Calculated properties

At the r2SCAN+rVV10 level, MgSc2Te4 (space group C2/m) shows a density of 5.10 g/cm³ and a cohesive energy of 4.20 eV/atom.